Computed values

At the r2SCAN + Boltzmann transport with a constant mean free path level, CaGa (Cmcm) (r2SCAN structure, axes a < c < b) (remark: this method missed its lab check; the lattice has imaginary phonons at 295 K in one or more functionals; so anisotropic that a polycrystal's value can lie far from the mean) shows an initial slope dρ_H/dB of the ordinary Hall resistivity for B ∥ a at 295 K (negative if electron-like) of 16.4 ×10⁻¹⁰ m³/C, a weak-field ordinary Hall coefficient at 295 K with the magnetic field along the b axis of -1.03 ×10⁻¹⁰ m³/C, a low-field ordinary Hall coeff. (295 K, B ∥ c, n-type negative) of -1.30 ×10⁻¹⁰ m³/C and an orientationally averaged weak-field ordinary Hall coefficient at 295 K of 4.70 ×10⁻¹⁰ m³/C.
At the LAK + Boltzmann transport with a constant relaxation time level, CuSe (copper(II) selenide) (Cmcm, #63) (r²SCAN geometry, a < b < c setting) (remark: the same calculation in r2SCAN missed its lab check on Hall coefficients for a constant mean free path; a component's sign depends on the scattering that is assumed; so anisotropic that a polycrystal's value can lie far from the mean) shows an initial slope dρ_H/dB of the ordinary Hall resistivity for B ∥ a at 295 K (negative if electron-like) of 0.142 ×10⁻¹⁰ m³/C, a weak-field ordinary Hall coefficient at 295 K with the magnetic field along the b axis of 6.56 ×10⁻¹⁰ m³/C, a low-field ordinary Hall coeff. (295 K, B ∥ c, n-type negative) of 7.79 ×10⁻¹⁰ m³/C and an orientationally averaged weak-field ordinary Hall coefficient at 295 K of 4.83 ×10⁻¹⁰ m³/C.
According to r2SCAN + spin-orbit coupling + Boltzmann transport with a constant relaxation time, ThSi2-type barium digermanide (I4_1/amd, #141) (relaxed using the r2SCAN functional) (remark: the same calculation in r2SCAN missed its lab check on Hall coefficients for a constant mean free path) has an initial slope dρ_H/dB of the ordinary Hall resistivity for B ∥ a at 295 K (negative if electron-like) of 6.42 ×10⁻¹⁰ m³/C, a low-field ordinary Hall coeff. (295 K, B ∥ c, n-type negative) of 4.38 ×10⁻¹⁰ m³/C and an orientationally averaged weak-field ordinary Hall coefficient at 295 K of 5.74 ×10⁻¹⁰ m³/C.
According to r2SCAN + spin-orbit coupling + Boltzmann transport with a constant mean free path, Hf2S (P63/mmc) (r2SCAN structure) (remark: the same calculation in r2SCAN missed its lab check) has an initial slope dρ_H/dB of the ordinary Hall resistivity for B ∥ a at 295 K (negative if electron-like) of -15.1 ×10⁻¹⁰ m³/C, a low-field ordinary Hall coeff. (295 K, B ∥ c, n-type negative) of 0.782 ×10⁻¹⁰ m³/C and an orientationally averaged weak-field ordinary Hall coefficient at 295 K of -9.84 ×10⁻¹⁰ m³/C.